a single B adatom on monolayer 1T-HfS2 by HSE06+D3(BJ)//r2SCAN+rVV10 (remark: not checked against measurements; the program warned about an electronic state; may depend on the cell and k-mesh) → adsorption energy from the free atom (negative if bound) -3.020 eV
CuCl (110), ligand transfer Cl* + Htfac → tfac* + HCl (tfac = trifluoroacetylacetonate), which hands tfac to a top Cu atom (originally bonded to 3 Cl), surface unit cell of 1.60 nm² by r2SCAN+rVV10 (remark: the whole slab distorted, so it may not be the real surface) → length of the new O-Cu bond in the product 2.17 Å
Zr-doped GaN (P63mc, 1.39% of Ga sites substituted, 6.1×10²⁰ cm⁻³), non-SOC calculation, ordered array of neutral impurities, host at its undoped r2SCAN lattice constants by TASK on r2SCAN geometries (remark: not checked against measurements) → shift of the valence band edge on doping (aligned at the host's cores) -0.047 eV, spectral weight kept by the valence band edge 97 %, share of the valence band edge on Zr 0.1 %, shift of the conduction band edge on doping (aligned at the host's cores) -0.015 eV, spectral weight kept by the conduction band edge 99 %, share of the conduction band edge on Zr 0.3 %
alpha-As$_2$Se$_3$, Ar$_\text{i}$ center, using elemental reference phases for the atomic chemical potentials by rev-vdW-DF2 with HSE06 band edges (remark: a lower state may be missing; not converged with the cell's size; not checked against measurements) → formation energy with Fermi level in mid gap 1.60 eV, most stable charge with Fermi level in mid gap 0.00 e